DFT results

Task: estimate the DFT-HSE06 result for interstitial H near the interface of Si3N4 on Si(111) (4.1 Å into the Si from interface 2, bonded to 2 Si at charge +1, bonded to 1 Si at charge -1) (remark: one site in one model; this method missed its lab check).
Answer: vertical level above valence band of Si (charge +1 to 0) 0.96 eV, relaxation energy after the vertical transition (charge +1 to 0) 0.10 eV, vertical level above valence band of Si (charge 0 to +1) 0.75 eV, relaxation energy after the vertical transition (charge 0 to +1) 0.11 eV and mass-weighted displacement ΔQ between the charge states (+1/0) 1.0 amu^½ Å

Task: estimate the DFT-HSE06 result for a Si monovacancy near the SiO$_2$/Si(001) interface (model 3) (Si side of interface 1, 3.4 Å in, site bound to 4 Si) (remark: one site in one model; one charge is only metastable; includes a wider rearrangement of the stack; this method missed its lab check).
Answer: vertical level above valence band of Si (charge -1 to -2) 1.44 eV, relaxation energy after the vertical transition (charge -1 to -2) 0.14 eV, vertical level above valence band of Si (charge -2 to -1) 1.08 eV, relaxation energy after the vertical transition (charge -2 to -1) 0.22 eV and mass-weighted displacement ΔQ between the charge states (-1/-2) 2.9 amu^½ Å